First-principles data

LDA predicts that WCr4Al in F-43m has a density of states within about 0.4 eV of the Fermi level of 0.715 states/eV per atom.
mBEEF predicts that HgMg3Se4 in P-43m, no. 215 has a formation energy of -1.11 eV/atom.
vdW-DF3-opt1 gives a neutral Zr vacancy in Zr2Ir3In2 in R-3m (28-atom cell) a density of states within about 0.4 eV of the Fermi level of 0.434 states/eV per atom.
BEEF-vdW gives the neutral Ni vacancy (site 3 of 3) in Ni2Pt3Co in C2/m, no. 12 (36 atoms per supercell, pure elements as reference) (remark: doubtful: it includes the strain energy of another functional's geometry) a formation energy of 0.96 eV.
SevenNet-0 (machine-learned potential) predicts that Fe5Al4Si in P4/mmm has an elastic constant C44 of 80.44 GPa, a Poisson's ratio (Hill average) of 0.336, a longitudinal speed of sound in a polycrystal of 6.746 km/s, a transverse speed of sound in a polycrystal of 3.355 km/s and an elastic Debye temperature of 495.4 K.
r2SCAN predicts that BaNi3Zn2 in P6/mmm has a density of states within about 0.4 eV of the Fermi level of 0.483 states/eV per atom.
HSE06 gives the (010) surface of Ni2TiHf in P21/m, no. 11 (t_film = 4.0 Å) (remark: doubtful: it includes the strain energy of another functional's geometry) a surface energy of 2.13 J/m2.
r2SCAN gives a substitutional Co impurity at the Nb site (12-fold site) in Nb5Se4 in I4/m, no. 87 (1 out of 15) a substitution energy of 1.15 eV.